DFT results

| crystal | symmetry | system | method | remark | result |
|---|---|---|---|---|---|
| gaseous CrS2⁺ | - | quartet, rearranged, cation of: chromium disulfide | ωB97X-D3(BJ) | - | harm. freq. (mode 1/3, ascending) 314 1/cm; harm. freq. (mode 2/3, ascending) 350 1/cm; harm. freq. (mode 3/3, ascending) 678 1/cm |
| an interstitial O2 molecule in amorphous In-Ga oxide (In:Ga = 1:1) | - | charge -1, as a superoxide ion, with O bonded to Ga at 2.03 Å, Ga at 2.23 Å, and O bonded to In at 2.45 Å | r²SCAN | a learned potential made the glass | length of the O-O bond 1.312 Å; highest harmonic frequency from a partial Hessian of the defect atoms only 1199 1/cm; avg. Bader charge per atom of that O -0.40 e |
| zeta-niobium pentoxide | - | B_i | HSE | - | nearest-neighbour B–O distance, charge state +3 1.38 Å; nearest-neighbour B–O distance, charge state +2 1.37 Å; nearest-neighbour B–O distance, charge state +1 1.37 Å |
| polar orthorhombic (Pca21) Hf0.5Zr0.5O2 with Eu on 6.25% of the cation sites and compensating vacancies on 1.56% of the O sites | - | stress-free, one quasi-random Hf15Zr15Eu2O63 cell | r2SCAN+rVV10 | - | volume per cation 33.97 Å³; d_polar, anion average, referenced to fluorite sites 0.275 Å |
| gaseous Ru(PH3) | - | name: (phosphine)ruthenium | CCSD(T)//ωB97X-D3(BJ) | not checked against measurements; a ground state's spin is unsure | vertical electron detachment energy of the anion 0.75 eV |
| amorphous HfO2 surface with an OH density of 6.7 nm⁻² | - | reaction BuNH2 → C4H10N* + H* (by N-H scission; BuNH2 = butylamine), supercell area 1.19 nm², p_gas = 10 Pa | transition-state theory on HSE06-D3(BJ)//r2SCAN+rVV10 | r2SCAN+rVV10 missed its lab check on sticking probabilities; a lower path may exist; one patch of a glass that a learned potential made; the product can fall back, so it assumes a further step that takes 1 s; with estimated vibrations | log10 of the net rate per site in s⁻¹ at 150 °C, for this reaction in the absence of competing ones -12.8; log10 of the net rate per site in s⁻¹ at 250 °C, for this reaction in the absence of competing ones -10.7; log10 of the net rate per site in s⁻¹ at 350 °C, for this reaction in the absence of competing ones -11.0; log10 of the net rate per site in s⁻¹ at 450 °C, for this reaction in the absence of competing ones -11.4 |
| H at the Σ19 symmetric tilt GB with boundary plane (116) and tilt axis [1-10] in bcc Mo | - | interstitial, 3.27 solute atoms/nm² | LAK + Landauer transport | the same calculation in r2SCAN missed its lab check on pure metals' clean boundaries; may not be converged | increase in resistance-area product over the clean boundary -0.046 fΩ m²; RA 0.850 fΩ m²; electron reflection coefficient R (mean) 50.4 %; ballistic Landauer conductance per unit area 0.5928 ×10¹⁵ S/m² |
| sinoite (disilicon dinitride oxide) | - | Sb_Si, charge 0, spin 1/2, about C1 symmetry, nucleus: N with 2 Si at 1.71 to 1.72 Å and 1 Sb at 2.02 Å, 2.02 Å from the atom with the most spin | r2SCAN on HSE06 geometries | in a test radical the isotropic part was over 25% off the all-electron value | ¹⁴N isotropic hyperfine coupling constant 7.60 MHz; nitrogen-14 anisotropic hyperfine parameter (A∥ − a)/2 1.06 MHz |
| inward diffusion of N at the Ni/Si-terminated NiSi(111) surface | - | axes b < a < c, the most weakly bound atom of an adsorbed layer of 5.2 N atoms/nm² (4 per cell), with the others left on the surface, from its most stable site on the surface to that up to 2.15 Å deep | BEEF-vdW + harmonic transition-state theory on rescaled rev-vdW-DF2 geometries and vibrations | not checked against measurements; the layer reconstructs the surface, and other reconstructions may be lower | log10 k (k in s⁻¹) at 200 °C -8.4; log10 k (k in s⁻¹) at 300 °C -4.7; log10 k (k in s⁻¹) at 400 °C -2.0 |
| germanium (Ge) | - | B_Ge–Sn_Ge, at the experimental lattice parameters, charge state -1, C_3v symmetry | GGA-PBEsol | - | mean B–Ge distance over 3 neighbors of the defect B atom in a 64-site cell with one k-point 2.115 Å |
| 5-layer WS2 slab with the stacking sequence AbA BcB AbA CaC AcA | - | stacking order: bottom → top, anions: uppercase | optB86b-vdW | not checked against measurements | Δz between the facing atomic planes of layers 1 and 2 (bottom layer = 1) 3.067 Å; Δz between the facing atomic planes of layers 2 and 3 (bottom layer = 1) 3.065 Å; Δz between the facing atomic planes of layers 3 and 4 (bottom layer = 1) 3.066 Å; Δz between the facing atomic planes of layers 4 and 5 (bottom layer = 1) 3.077 Å |
| interstitial hydrogen in amorphous Ga2O3 | - | 180-atom cell, configuration 3 | HISS + transition-state theory with r2SCAN prefactors | a learned potential made the glass; the activation energy is too high, to judge by measurements | diffusion activation energy of the defect (charge state +1, 100–400 °C) 1.37 eV; log10 of the Arrhenius prefactor of the diffusivity in cm²/s for charge +1 between 100 and 400 °C -1.4 |
| wet-chemical oxidation of SiGe by aqueous H2O2 as modeled at the Ge-Ge bond of the Ge(GeH3)(SiH3)(OH)-GeH3 cluster | - | 3 extra explicit H2O, [etchant] = 1 M, multistep oxidation pathway | LC-ωPBE-D3(BJ)/SMD//B3LYP-D4 | this method missed its lab check; in ωB97M-V/SMD it lies below a neighboring minimum, so is no barrier from that side | ΔG‡(TS1) relative to separated reactants (Ge–O formation + 3 H transfers, 25 °C) 109.1 kJ mol⁻¹ |
| isolated neutral Ni–Tl atom pair | - | lowest electronic state found, head-on collision, vs. center-of-mass energy | scalar-relativistic MP2 | not checked against measurements; lacks spin-orbit coupling, which matters here; less sure, as one determinant describes the pair poorly; far from CCSD(T), as second order isn't enough | internuclear separation at closest approach for E = 10 eV 1.589 Å |
| Cl-covered Si(001)-2×1 | - | band of the Ge-Cl stretch of Cl bonded to Ge (one mode per cell) at the reacting site before the step H(g) + Cl* → HCl(g) (at a surface Ge atom next to Ge), 2.4 nm² cell | GGA-PBEsol | - | harmonic wavenumber 396 1/cm |
| bixbyite indium oxide | - | F_O–F_i, charge +1, spin 1/2, about C1 symmetry, nucleus: In with 6 O at 2.08 to 2.26 Å, 2.16 Å from the atom with the most spin | HSE | the isotropic part lacks core polarization | ¹¹⁵In hyperfine A-tensor eigenvalue with the smallest absolute value -183 MHz; A(¹¹⁵In) principal value (second largest in magnitude) -187 MHz; ¹¹⁵In HFC tensor principal value of greatest magnitude -202 MHz |
| Au substituting for Se in free-standing monolayer 1T-PtSe2 | - | - | HSE | - | highest stable charge state 1 e; most negative stable charge state -1 e |
| indium arsenide (InAs) | P63mc | (0001) intrinsic stacking fault with ...ABABCACA... stacking, spacing between periodic images d = 50 Å | TASK on r2SCAN geometries | not checked against measurements; a shift away from the gap comes only from the repetition | calculated bandgap narrowing 0.011 eV; ΔE_v relative to the perfect crystal -0.004 eV; conduction-band-edge shift with respect to the defect-free crystal, ΔE_CBM -0.015 eV |
| non-polar Pbcn phase of Hf0.5Zr0.5O2 | - | ε_xx = ε_yy = 0% referred to the polar phase's (001) plane, this phase's own lowest-energy orientation, one SQS realization, Hf16Zr16O64 | r2SCAN+rVV10 | - | volume per cation 37.11 Å³; average in-plane normal stress, (σ_1 + σ_2)/2, tension positive 4.7 GPa |
| gaseous ReO(OH) | - | name: hydroxooxorhenium | PBE0-D3(BJ)//ωB97X-D3(BJ) | the singlet is spin-contaminated, so the true gap is probably about twice this | S–T gap E_singlet − E_triplet (without ZPVE) 0.34 eV |
| Zr5Pb3 | P63/mcm | r2SCAN structure | r2SCAN with spin–orbit coupling | - | a-axis ρ₀λ figure of merit in the constant-mean-free-path approximation 37.6 ×10⁻¹⁶ Ω m²; (ρ₀λ)_c, constant mean free path 19.6 ×10⁻¹⁶ Ω m²; ratio λ/⟨σ⟩ of mean free path to direction-averaged conductivity (constant λ) 28.8 ×10⁻¹⁶ Ω m² |
| TiTaN2 | I41/amd | Cu_i, alloy with an ordered atomic arrangement | r²SCAN | - | q_Bader(Cu) 0.46 e; Cu magnetic moment 0.0 μB; relaxation volume 18.3 Å³; minimum Cu-N distance 1.88 Å; minimum Cu-Ti distance 2.21 Å; minimum Cu-Ta distance 2.38 Å |
| GaN (wurtzite), Li content 8.33% and Hf content 16.7% of cation sites | - | σ = 0, monodomain, single SQS configuration, Ga36Hf8Li4N48 | LDA | not checked against measurements | piezoelectric coefficient e33 1.69 C/m2; piezoelectric coefficient e31 -0.45 C/m2; piezoelectric coefficient e15 -0.31 C/m2; effective piezoelectric stress coefficient e31,f of a clamped film -1.18 C/m2 |
| a free-standing (0001) film of 10 cation layers cut from wurtzite (P63mc) AlN | - | bare | r2SCAN+rVV10 | not checked against measurements; unsure, as the film's gap is nearly or fully closed in r2SCAN+rVV10 | electron potential energy in vacuum outside the positive polar surface minus that outside the negative one -2.38 eV |